| compound | case | functional | remark | bond strength (BDE, 0 K) [eV] |
|---|---|---|---|---|
| gas-phase dissociation Hf(NH2)3(NMe2) → Hf(NH2)3 + NMe2 | - | PBE0-D3(BJ)//ωB97X-D3(BJ) | not checked against measurements | 3.87 |
| reaction SiF(SH)(g) → SiF(g) + SH(g) | - | PBE0-D3(BJ)//ωB97X-D3(BJ) | not checked against measurements | 3.72 |
| the gas-phase dissociation WOBr → WO + Br | - | ωB97M-V//ωB97X-D3(BJ) | not checked against measurements; a ground state's spin is unsure | 3.70 |
| reaction RuF(NH2)(g) → RuF(g) + NH2(g) | - | PBE0-D3(BJ)//ωB97X-D3(BJ) | not checked against measurements | 3.37 |
| gas-phase dissociation InH(NEt2) → In(NEt2) + H | - | B2GP-PLYP-D3(BJ)//ωB97X-D3(BJ) | not checked against measurements | 0.88 |
| the gas-phase dissociation CdMe2 → CdMe + CH3 | - | PBE0-D3(BJ)//ωB97X-D3(BJ) | not checked against measurements | 2.59 |
| gas-phase dissociation ZrCl3(NEt2) → ZrCl3 + NEt2 | - | r²SCAN-D4//ωB97X-D3(BJ) | not checked against measurements | 3.70 |
| reaction Ta(OH)3(g) → Ta(OH)2(g) + OH(g) | - | PBE0-D3(BJ)//ωB97X-D3(BJ) | not checked against measurements; a ground state's spin is unsure | 5.17 |
| unimolecular decomposition of IrO2Br2(g) to IrO2Br(g) and Br(g) | - | CCSD(T)//ωB97X-D3(BJ) | not checked against measurements; some of this molecule's thresholds have a large triples correction | 0.70 |
| the gas-phase dissociation SiMe2(NCO) → SiMe2 + NCO | - | B2GP-PLYP-D3(BJ)//ωB97X-D3(BJ) | not checked against measurements | 4.26 |
| the gas-phase dissociation YI → Y + I | - | CCSD(T)//ωB97X-D3(BJ) | not checked against measurements; includes a large, rough spin-orbit shift; an atom's spin-orbit lowering may be too small | 3.67 |
| gas-phase dissociation BMe2(OSiMe3) → BMe2 + OSiMe3 | - | PBE0-D3(BJ)//ωB97X-D3(BJ) | not checked against measurements | 6.20 |
| gas-phase dissociation In(EtCp)Me2 → InMe2 + EtCp | - | ωB97M-V//ωB97X-D3(BJ) | not checked against measurements | 2.54 |
| gas-phase dissociation Zr(OMe)3(SMe) → Zr(OMe)2(SMe) + OCH3 | - | B2GP-PLYP-D3(BJ)//ωB97X-D3(BJ) | not checked against measurements | 5.01 |
| the gas-phase dissociation WF5(OtBu) → WF5 + OtBu | - | r²SCAN-D4//ωB97X-D3(BJ) | not checked against measurements | 4.29 |
| gas-phase dissociation InMeF(dmp) → InMe(dmp) + F | dmp: 3-dimethylaminopropyl | PBE0-D3(BJ)//ωB97X-D3(BJ) | not checked against measurements | 5.30 |